First-principles data

TiCoCuIn (F-43m) was studied in PBEsol, where its lowest q = 0 optical phonon frequency ν_opt (minus sign if imaginary) equals 121.0 1/cm.
Experimentally, V2O5 (Pmmn) has an electronic permittivity of 4 and a refractive index of 2.42. α-V2O5 was studied in r2SCAN, where its lowest q = 0 optical phonon frequency ν_opt (minus sign if imaginary) equals 66.19 1/cm, its mean electronic dielectric constant ε∞ equals 5.007 and its directionally averaged long-wavelength refractive index equals 2.237.
Within PBEsol, Sc2Ba2O5 (C2/m) (cell parameters taken from Ba2In2O5) is found to have a lowest q = 0 optical phonon frequency ν_opt (minus sign if imaginary) of 80.66 1/cm, a mean electronic dielectric constant ε∞ of 4.168 and a directionally averaged long-wavelength refractive index of 2.041.
Al2CdZnBr8 (P1) (cell parameters taken from ZnCdAl2Cl8) was studied in HSE06+D3(BJ), where its lowest q = 0 optical phonon frequency ν_opt (minus sign if imaginary) equals 34.38 1/cm.
Within r2SCAN, GaCa2SbO6 (C2/m) is found to have a lowest q = 0 optical phonon frequency ν_opt (minus sign if imaginary) of 89.14 1/cm.
Within r2SCAN, Sn4PbMgSe6 (P2/m) is found to have a lowest q = 0 optical phonon frequency ν_opt (minus sign if imaginary) of -42.12 1/cm.
Within PET-OMat-S (machine-learned potential), SiGe (Imm2) is found to have a lowest q = 0 optical phonon frequency ν_opt (minus sign if imaginary) of 96.05 1/cm.
Ag4PdCa (F-43m) (+0.5% equibiaxial strain in (111)) was studied in PBEsol, where its lowest q = 0 optical phonon frequency ν_opt (minus sign if imaginary) equals 35.73 1/cm.
CrCdAlF6 (P312) (on the lattice of CrCdInF6) was studied in HSE06, where its lowest q = 0 optical phonon frequency ν_opt (minus sign if imaginary) equals -102.5 1/cm.
Within HSE06, Pd2BaSb (R-3m) is found to have a lowest q = 0 optical phonon frequency ν_opt (minus sign if imaginary) of 49.35 1/cm.
Sn2HfS3Se3 (P3m1) was studied in PET-OMAD-S+D3(BJ) (machine-learned potential), where its lowest q = 0 optical phonon frequency ν_opt (minus sign if imaginary) equals 26.27 1/cm.
Within PBEsol, Na2CsSb (R3m) is found to have a lowest q = 0 optical phonon frequency ν_opt (minus sign if imaginary) of 38.03 1/cm.
Within r2SCAN, Al4V3 (Immm) is found to have a lowest q = 0 optical phonon frequency ν_opt (minus sign if imaginary) of -115.9 1/cm.
Within PBEsol, Zn2Mg2SSe3 (P3m1) is found to have a lowest q = 0 optical phonon frequency ν_opt (minus sign if imaginary) of 38.54 1/cm.
GeSi10C (P3m1) (-3% equibiaxial strain in (0001)) was studied in MACE-MPA-0 (machine-learned potential), where its lowest q = 0 optical phonon frequency ν_opt (minus sign if imaginary) equals 57.49 1/cm.
Ra2ZrSnO6 (Fm-3m) (+2% biaxial strain in the (001) plane) was studied in r2SCAN, where its lowest q = 0 optical phonon frequency ν_opt (minus sign if imaginary) equals 89.74 1/cm, its mean electronic dielectric constant ε∞ equals 4.401, its directionally averaged long-wavelength refractive index equals 2.098 and its Δn (ne − no) equals -0.001.
Within r2SCAN, beta-HfMo2O8 (C2/c) (-1% biaxial strain in the (001) plane) is found to have a lowest q = 0 optical phonon frequency ν_opt (minus sign if imaginary) of 66.48 1/cm.
GaInPSb (Pmm2) (+2% equibiaxial strain in (100)) was studied in r2SCAN, where its lowest q = 0 optical phonon frequency ν_opt (minus sign if imaginary) equals 67.20 1/cm, its average κL at 300 K equals 17.73 W m-1 K-1 and its isotropic average of the lattice thermal conductivity tensor at 300 K in the absence of isotopic disorder equals 18.00 W m-1 K-1.
Within r2SCAN, Ga2NAs (P-4m2) is found to have a lowest q = 0 optical phonon frequency ν_opt (minus sign if imaginary) of 68.60 1/cm.
SbS2 (C2/m) was studied in rVV10, where its lowest q = 0 optical phonon frequency ν_opt (minus sign if imaginary) equals 12.00 1/cm.
AlNi2Pd (P4/mmm) (5 GPa) was studied in HSE06, where its lowest q = 0 optical phonon frequency ν_opt (minus sign if imaginary) equals 161.9 1/cm.
Within r2SCAN, Ga5P2As3 (I-4m2) is found to have a lowest q = 0 optical phonon frequency ν_opt (minus sign if imaginary) of 67.01 1/cm, an average κL at 300 K of 31.75 W m-1 K-1, an in-plane (⊥ c) lattice thermal conductivity at 300 K of 36.70 W m-1 K-1 and an isotropic average of the lattice thermal conductivity tensor at 300 K in the absence of isotopic disorder of 32.53 W m-1 K-1.
GaAu3Sb2 (I4/mmm) was studied in PET-OMat-S (machine-learned potential), where its lowest q = 0 optical phonon frequency ν_opt (minus sign if imaginary) equals 14.79 1/cm.
Within r2SCAN, ZnCuSr2O4 (P4/mmm) ((001) in-plane biaxial strain of +2%, no out-of-plane cell relaxation) is found to have a lowest q = 0 optical phonon frequency ν_opt (minus sign if imaginary) of 16.86 1/cm.
Nb2CuCS2 (P3m1) (-1% biaxial strain in the (11-20) plane) was studied in r2SCAN, where its lowest q = 0 optical phonon frequency ν_opt (minus sign if imaginary) equals 96.25 1/cm.
Within PBEsol, Rb2TeCl4I2 (I4/m) is found to have a lowest q = 0 optical phonon frequency ν_opt (minus sign if imaginary) of 29.61 1/cm, a mean electronic dielectric constant ε∞ of 3.922, a directionally averaged long-wavelength refractive index of 1.980 and a Δn (ne − no) of 0.292.
Experimentally, unstrained KNbO3 (orthorhombic, Amm2) has a thermal conductivity of 4 W/(m K). Within r2SCAN, rhombohedral KNbO3 (R3m) (+1.5% uniaxial strain along [1-100]) is found to have a lowest q = 0 optical phonon frequency ν_opt (minus sign if imaginary) of 171.9 1/cm, an average κL at 300 K of 8.491 W m-1 K-1, an in-plane (⊥ c) lattice thermal conductivity at 300 K of 8.746 W m-1 K-1, a phonon thermal conductivity along the c-axis at 300 K of 7.980 W m-1 K-1 and an isotropic average of the lattice thermal conductivity tensor at 300 K in the absence of isotopic disorder of 8.539 W m-1 K-1.
AlGa6LaN8 (P-42m) was studied in r2SCAN, where its lowest q = 0 optical phonon frequency ν_opt (minus sign if imaginary) equals 95.77 1/cm, its average κL at 300 K equals 20.96 W m-1 K-1, its in-plane (⊥ c) lattice thermal conductivity at 300 K equals 24.85 W m-1 K-1, its phonon thermal conductivity along the c-axis at 300 K equals 13.19 W m-1 K-1 and its isotropic average of the lattice thermal conductivity tensor at 300 K in the absence of isotopic disorder equals 21.66 W m-1 K-1.
NbBiPb2O6 (C2/m) was studied in PBEsol, where its lowest q = 0 optical phonon frequency ν_opt (minus sign if imaginary) equals -66.82 1/cm, its mean electronic dielectric constant ε∞ equals 7.784 and its directionally averaged long-wavelength refractive index equals 2.790.
GaHf2Sb3 (P-4m2) was studied in LDA, where its lowest q = 0 optical phonon frequency ν_opt (minus sign if imaginary) equals 79.29 1/cm.
Within r2SCAN, WTlLu5O12 (P1) is found to have a lowest q = 0 optical phonon frequency ν_opt (minus sign if imaginary) of 70.18 1/cm, a mean electronic dielectric constant ε∞ of 4.611 and a directionally averaged long-wavelength refractive index of 2.147.
Within PBEsol, InAsO4 (I41/a) (cell parameters taken from BiAsO4) is found to have a lowest q = 0 optical phonon frequency ν_opt (minus sign if imaginary) of -36.15 1/cm.